Calculated properties

bromine-assisted activation H₂* + Br* → HBr* + H* on Mo(110) precovered with 3.6 Br per nm², slab area 1.12 × 10⁻¹⁴ cm² per cell | harmonic transition-state theory on optB88-vdW//rev-vdW-DF2 (remark: the same calculation in rev-vdW-DF2 missed its lab check on clean surfaces' barriers; no saddle was found on the path) | log10 of the site-normalized forward rate constant in s⁻¹ at unit coverages, 200 °C -6.1 | log10 of the site-normalized forward rate constant in s⁻¹ at unit coverages, 300 °C -2.6 | log10 of the site-normalized forward rate constant in s⁻¹ at unit coverages, 400 °C -0.2 | log10(k_rev/s⁻¹) at 300 °C, per site at unit coverages 9.0
the reaction CCHCCHCHO* + O* → CCHCCHCO* + OH* on Ru(0001) | harmonic transition-state theory on rev-vdW-DF2 (remark: this method missed its lab check on barriers) | log10 of the site-normalized forward rate constant in s⁻¹ at unit coverages, 200 °C -2.0 | log10 of the site-normalized forward rate constant in s⁻¹ at unit coverages, 300 °C 0.6 | log10 of the site-normalized forward rate constant in s⁻¹ at unit coverages, 400 °C 2.4 | log10(k_rev/s⁻¹) at 300 °C, per site at unit coverages 3.1